Formula  Case  Functional  Remark  Result
amorphous mixed oxide of indium, gallium and zinc in the atomic proportions 2:3:1  O atom (bonded to 2 In and 2 Ga; to 2 In, 1 Ga and 1 Zn without the defect; 2.57 Å from the defect) at interstitial H (charge -1; as H on metal; nearest metals In at 1.8 Å, Zn at 1.9 Å, Ga at 2.3 Å, In at 2.6 Å and In at 3.5 Å)  HSE06 on r2SCAN geometries  such values missed their lab check; a learned potential made the glass; usually not the lowest form at this charge; includes a lasting rearrangement of the glass  oxygen-17 quadrupolar coupling C_Q -2.47 MHz
amorphous InGaO_x (In/Ga = 1/5)  O atom (bonded to 3 Ga; 3.23 Å from the defect) at an O vacancy holding one H (charge +1; as H on metal; the missing O was bonded to 1 In and 2 Ga; nearest metals Ga at 1.7 Å, In at 2.2 Å, Ga at 2.8 Å, Ga at 3.0 Å and Ga at 3.3 Å)  r2SCAN  such values missed their lab check; a learned potential made the glass; includes a lasting rearrangement of the glass  oxygen-17 quadrupolar coupling C_Q 6.10 MHz; electric-field-gradient (EFG) asymmetry η 0.41
amorphous mixed oxide of indium, gallium and zinc in the atomic proportions 3:2:1  O atom (bonded to 3 In; 3.33 Å from the defect) at interstitial H (charge -1; as a hydroxyl; nearest metals Ga at 2.5 Å, In at 2.7 Å, In at 2.9 Å, In at 2.9 Å and In at 3.0 Å)  LAK on r2SCAN geometries  such values missed their lab check; a learned potential made the glass; it may ionize in a larger cell; metals trap two of the electrons, and in HSE06 such forms are almost never as stable as charge +1; includes a lasting rearrangement of the glass  oxygen-17 quadrupolar coupling C_Q 5.03 MHz
amorphous mixed oxide of indium, gallium and zinc in the atomic proportions 5:1:6  O atom (bonded to 4 In at 2.16 to 2.24 Å), pristine, quenched model 6  r2SCAN  such values missed their lab check; a learned potential made the glass  oxygen-17 quadrupolar coupling C_Q -1.52 MHz; electric-field-gradient (EFG) asymmetry η 0.50
amorphous Ga-Zn oxide (Ga:Zn = 1:1)  O atom (bonded to 2 Ga and 1 Zn; 2.59 Å from the defect) at an O vacancy (charge 0; the missing O was bonded to 2 Ga and 1 Zn; nearest metals Ga at 1.4 Å, Zn at 1.8 Å, Ga at 2.0 Å, Zn at 3.1 Å and Zn at 3.2 Å)  r2SCAN  such values missed their lab check; a learned potential made the glass  oxygen-17 quadrupolar coupling C_Q 4.83 MHz; electric-field-gradient (EFG) asymmetry η 0.82
amorphous InGaO_x (In/Ga = 1/2)  O atom (bonded to 1 In and 2 Ga; 2.93 Å from the defect) at an O vacancy (charge 0; the missing O was bonded to 1 In and 2 Ga; nearest metals Ga at 1.2 Å, In at 2.2 Å, Ga at 2.6 Å, Ga at 2.8 Å and Ga at 3.5 Å)  HSE06 on r2SCAN geometries  such values missed their lab check; a learned potential made the glass  oxygen-17 quadrupolar coupling C_Q 5.25 MHz
amorphous Ga₂O₃  O atom (bonded to 3 Ga; 2.70 Å from the defect) at an O vacancy (charge 0; the missing O was bonded to 3 Ga; nearest metals Ga at 1.4 Å, Ga at 1.7 Å, Ga at 2.3 Å, Ga at 3.0 Å and Ga at 3.6 Å)  HSE06 on r2SCAN geometries  such values missed their lab check; a learned potential made the glass  oxygen-17 quadrupolar coupling C_Q 6.88 MHz